We ran r2SCAN on tetragonal Au1 Cu3 in I4/mmm, tetragonal and found that its lattice constant a is 3.742 Å, its lattice constant c is 7.469 Å, its density is 12.31 g/cm³, its mean distance to the nearest neighbour is 2.643 Å and its mean distance from Cu to its 12 nearest neighbours is 2.644 Å.
When a 2D sheet of Mn1 Se1 Te1 (bilayer, 0° twist, Se atop Te) is calculated with PBEsol, the calculated band gap is 0.00 eV.
When orthorhombic Al1 Cu1 Pd2 in Pmma, orthorhombic (m/n superlattice, m = 4, n = 4) is calculated with PBEsol, the volume is 13.5 Å³ per atom.
When CsTmO2 in R-3m is calculated with HISS, the volume is 17.8 Å³ per atom.
When orthorhombic Ga1 In3 Pd1 Pt1 in Pma2, orthorhombic (m/n superlattice, m = 2, n = 2) is calculated with PBEsol (remark: doubtful: differences from other cells or methods may come from unequal k-meshes, smearings or other settings), the volume is 20.6 Å³ per atom.
We ran MVS on trigonal As1 In1 S1 Se2 in P3m1, trigonal and found that its calculated band gap is 0.97 eV.
We ran PBEsol on tetragonal Bi2 O8 Ta1 V1 in I4̄m2, tetragonal (m/n superlattice, m = 1, n = 1) (remark: doubtful) and found that its mean electron effective mass is 2.08 electron masses.
When Mn2CoRhZn4 in P4/mmm (2 + 2 superlattice) is calculated with HSEsol, the calculated band gap is 0.00 eV.
We ran vdW-DF-cx on orthorhombic Ag1 Ba1 Bi1 Pd1 Sb1 in Pma2, orthorhombic (m/n superlattice, m = 2, n = 2) and found that its density of states within about 0.4 eV of the Fermi level is 0.407 states/eV per atom.
When orthorhombic Hg1 Se1 Te2 Zn2 in C222, orthorhombic is calculated with r2SCAN, the volume is 25.9 Å³ per atom.
When monoclinic Al2 As1 Bi1 H2 Rb2 in Pc, monoclinic (m/n superlattice, m = 2, n = 2) is calculated with r2SCAN+D4 (remark: doubtful: it includes the strain energy of another functional's geometry), the formation energy is -0.43 eV per atom.
When monoclinic Ca2 S3 Se3 Sn4 in P2/c, monoclinic (m/n superlattice, m = 2, n = 2) is calculated with LDA, the formation energy is -1.03 eV per atom.
We ran LDA on Hf2CrZn in P4/mmm and found that its density of states within about 0.4 eV of the Fermi level is 1.088 states/eV per atom.
When B19 TiAu in Pmma is calculated with r2SCAN, the formation energy is -0.48 eV per atom.
We ran r2SCAN+SOC on FrCdAs in P-6m2 and found that its volume is 36.2 Å³ per atom.
We ran MACE-MPA-0 (machine-learned potential) on Zr6FeSe2 in P-62m and found that its formation energy is -0.67 eV per atom.